an unsupported 4-cation-layer (001) slab cleaved from ferroelectric o-Hf0.5Zr0.5O2 (Pca21) (Ps along c, interleaved Hf and Zr atomic layers, H⁺(ads) on the negative surface and OH⁻(ads) on the positive, 1 each per 26 Å² cell) was studied in one-shot HSE06 on r2SCAN+rVV10 orbitals and geometries (remark: not checked against measurements; rough, as the bare film leaves this phase), where its ΔE_rxn per pair of charges added to the faces (clean-slab reference, H2O consumed, exothermic if negative) equals -0.541 eV.

Within LDA on r2SCAN+rVV10 geometries, an unsupported 8-cation-layer (011) slab cleaved from ferroelectric o-HfO2 (Pca21) (polar axis along c, 4 H2O adsorbed on each surface and 1 H⁺ transferred from the positive to the negative surface per 37 Å² cell) (remark: not checked against measurements; rough, as the bare film leaves this phase) is found to have a cumulative H2O adsorption energy per cell on the initially bare film (negative if energetically favoured) of -12.172 eV.

an unsupported 8-cation-layer (101) slab cleaved from ferroelectric o-ZrO2 (Pca21) (c as the polar axis, uptake of 2 H2O per surface in a 37 Å² cell) was studied in PBEsol on r2SCAN+rVV10 geometries (remark: the same calculation in r2SCAN+rVV10 missed its lab check; includes the effect of the field from its faces' net charge; it may have no barrier to the lower form; only metastable), where its adsorption energy per H2O relative to the bare film (negative if favorable) equals -1.624 eV.